Simulation summary

Formula, Space group, System, Theory, Remark, Formation energy per atom [eV/atom], measured
ZrFeCoSi, P4222, -, GGA-PBEsol, -, -0.41, -
RuNi4Al5, P4/mmm, -, OFR2, doubtful: it includes the strain energy of another functional's geometry, -0.67, -
SnTeS4, P2/m, -, r2SCAN+rVV10, doubtful: it includes the strain energy of another functional's geometry, -0.27, -
Rh5Ni, Cmmm, -, SevenNet-0 (machine-learned potential), -, 0.02, -
Cd3ZnTe2Se2, Cm, P1 order with 50% unlike pairs, r²SCAN, doubtful: it includes the strain energy of another functional's geometry, -0.65, -
Zr5Cu2In, I4/mmm, -, rSCAN, doubtful: it includes the strain energy of another functional's geometry, -0.19, -
Sr2MnZnO2SeS, P3m1, -, GGA-PBEsol, -, -1.78, -
Fe2Co3PtNi2, Cmmm, -, r²SCAN, -, -0.13, -
scrutinyite-type SnO2, -, -, MACE-MPA-0 (machine-learned potential), -, -1.81, "SnO2 (rutile, P42/mnm): formation enthalpy -138.8 kcal/mol"
Pd2AgCu3, P4/mmm, -, GGA-PBEsol, -, -0.06, -
Sc3Ti5N8, R-3m, -, LDA, doubtful: it includes the strain energy of another functional's geometry, -2.52, -
Pb2CdI6, P-31m, -, rev-vdW-DF2, -, -0.90, -
SrCaSiO4, Cmcm, -, LDA, doubtful: it includes the strain energy of another functional's geometry, -3.25, -
Ta2WVS8, P3m1, -, OFR2, doubtful: it includes the strain energy of another functional's geometry, -1.07, -
In2Al3As4Sb, Imm2, -, r²SCAN, -, -0.45, -
LiS, P63/mmc, -, BEEF-vdW, -, -1.03, -